Calculated properties

Within MACE-MPA-0 (machine-learned potential), monoclinic IrNiPd₂Si₄ in No. 6 is found to have a bulk modulus of 162 GPa.

orthorhombic AuPdSn₈ in No. 21 (ε_biax = -3% in the (100) plane) was studied in WC (remark: doubtful), where its density of states within about 0.2 eV of the Fermi level equals 0.409 states/eV per atom.

Within r2SCAN, CdHgZn2S4 in P3m1 is found to have a volume of 22.5 Å³/atom.

Within LDA, rhombohedral CGe₃ in No. 160 (at p = 8 GPa) is found to have a volume of 15.2 Å³/atom.

trigonal S₅SeSn₃ in No. 156 (ε_biax = -2.25% in the (0001) plane) was studied in PBE+D3(BJ), where its energy relative to the unstrained cell equals 11.10 meV/atom and its mean in-plane stress, positive in tension equals -3.516 GPa.

Ge3Si in C2/m (-3% biaxial strain in the (001) plane) was studied in PBEsol, where its lattice constant a equals 14.31 Å, its lattice constant b equals 3.841 Å, its lattice constant c equals 6.902 Å, its density equals 4.800 g/cm³, its mean distance to the nearest neighbour equals 2.386 Å and its shortest distance from Si to its first shell of neighbours equals 2.342 Å.

Within PET-OMat-S (machine-learned potential), a sheet of SnCdSSe (+0.8% biaxial strain in its plane) is found to have an energy relative to the unstrained cell of 0.429 meV/atom and a mean in-plane stress, positive in tension of 0.175 N/m.

Within rev-vdW-DF2, moncheite (platinum ditelluride) (ε_biax = +1% in the (101̄0) plane) is found to have a density of states within about 0.2 eV of the Fermi level of 0.423 states/eV per atom, an energy relative to the unstrained cell of 1.566 meV/atom and a mean in-plane stress, positive in tension of 0.918 GPa.